formula  symmetry  functional  result
Na2Li2NpO4  #12  r²SCAN+U  average QTAIM atomic volume of Na 9.3 Å³; average QTAIM atomic volume of Li 3.2 Å³; average QTAIM atomic volume of Np 16.5 Å³; average QTAIM atomic volume of O 19.3 Å³
Ca2LaAu2  #11  DFT (r2SCAN)  average QTAIM atomic volume of Ca 16.8 Å³; average QTAIM atomic volume of La 30.3 Å³; average QTAIM atomic volume of Au 43.0 Å³
L10 PdAu  P4/mmm  DFT (r2SCAN)  average QTAIM atomic volume of Pd 15.1 Å³; average QTAIM atomic volume of Au 17.2 Å³
Y8Bi3SbTe4  R-3m  r²SCAN+rVV10  average QTAIM atomic volume of Y 17.3 Å³; average QTAIM atomic volume of Bi 43.3 Å³; average QTAIM atomic volume of Sb 42.3 Å³; average QTAIM atomic volume of Te 41.8 Å³
Y2Pd3P  #69  DFT (r2SCAN)  average QTAIM atomic volume of Y 15.1 Å³; average QTAIM atomic volume of Pd 22.4 Å³; average QTAIM atomic volume of P 20.5 Å³
L12 HfPt3  -  DFT (r2SCAN)  average QTAIM atomic volume of Hf 11.4 Å³; average QTAIM atomic volume of Pt 17.6 Å³
La4Co2Ag5  #10  DFT (r2SCAN)  average QTAIM atomic volume of La 23.4 Å³; average QTAIM atomic volume of Co 18.8 Å³; average QTAIM atomic volume of Ag 26.5 Å³
AgTiO(PO4)  #15  DFT (r2SCAN)  average QTAIM atomic volume of Ag 17.6 Å³; average QTAIM atomic volume of Ti 6.9 Å³; average QTAIM atomic volume of P 2.8 Å³; average QTAIM atomic volume of O 13.2 Å³
Cs2HgOH  #11  r²SCAN+rVV10  average QTAIM atomic volume of Cs 41.6 Å³; average QTAIM atomic volume of Hg 54.1 Å³; average QTAIM atomic volume of O 19.0 Å³; average QTAIM atomic volume of H 4.3 Å³
Pt2Cu9Au  P4/mmm  DFT (r2SCAN)  average QTAIM atomic volume of Pt 17.7 Å³; average QTAIM atomic volume of Cu 11.0 Å³; average QTAIM atomic volume of Au 17.9 Å³
CeFe2Br8  C2/m  r²SCAN+U+rVV10  average QTAIM atomic volume of Ce 19.1 Å³; average QTAIM atomic volume of Fe 14.0 Å³; average QTAIM atomic volume of Br 37.8 Å³
Sc3Au4Si4  #71  DFT (r2SCAN)  average QTAIM atomic volume of Sc 11.6 Å³; average QTAIM atomic volume of Au 22.3 Å³; average QTAIM atomic volume of Si 17.0 Å³